Calculated properties

Formula  Space group  System  Functional  Enthalpy of formation [eV atom⁻¹]  expt.
YRh2O6  P-31m  -  r²SCAN  -1.64  -
NaCrSe2  R-3m  -  GGA-PBE  -0.81  -
Li3ScCu3Al2  P3m1  -  GGA-PBE  -0.26  -
Na2MgMnSe4  C2/m  -  r²SCAN  -1.09  -
Ta3SBr7  Cm  -  r²SCAN+D3  -1.09  -
RbNbOCl4  P4  -  r²SCAN  -2.05  -
iron(III) fluoride  Pm-3m  -  r²SCAN  -2.61  FeF3 (D0_12, R-3c): formation enthalpy -1041.8 kJ/mol, or -2.6994 eV/atom (298 K)
Mn5Co3Sb4  P-43m  -  r²SCAN  -0.13  -
antimony triselenide  I-43d  -  r²SCAN  -0.21  Sb2Se3 (orthorhombic, Pnma): formation enthalpy -127 kJ/mol
Lu3Co2In4  P-6  -  r²SCAN  -0.39  -
K4Cu3F8  I4/mmm  -  r²SCAN  -2.29  -
Cs2NaMn3F12  R-3  -  GGA-PBE  -2.65  -
cupromolybdite (Cu3Mo2O9)  -  -  r²SCAN  -1.51  -
FeBe2Si2  C2/m  -  r²SCAN  0.19  -
LiLaGdTe3  Cmcm  -  GGA-PBE  -1.38  -
Cs2HfS3  C2/m  -  r²SCAN  -1.68  -
ScPtSn  F-43m  -  r²SCAN  -1.11  -
RuGaAl  P4/nmm  -  r²SCAN  -0.56  -
GdHfTa3C5  R3m  -  r²SCAN  -0.73  -
LuCuMgS3  Cmcm  -  r²SCAN  -1.50  -
Mn4Pd5Sn4  P-4m2  -  r²SCAN  -0.42  -
Bi4B4O3F6  R32  spin-paired calculation  r²SCAN+rVV10  -2.12  -
C14 Laves phase Mg2Cu3Si  -  -  GGA-PBE  -0.24  -
Li6Mn3O2F8  Pm  -  r²SCAN+U  -2.82  -
HfGeF8  Cccm  -  r²SCAN+rVV10  -3.33  -
SmScSb  I4/mmm  -  GGA-PBE  -0.87  -
CsMn2AsS  Cmcm  -  GGA-PBE  -0.62  -
Cs2NiO3  P-1  -  r²SCAN+U  -1.16  -
Ce2GdTh5  I4mm  -  r²SCAN  0.05  -
Mn2Sc7S10  C2/m  -  r²SCAN+rVV10  -1.97  -
Mn2O(AsO4)  C2/c  -  r²SCAN+U  -1.81  -
BeNiO3  P6_3/m  -  r²SCAN  -1.51  -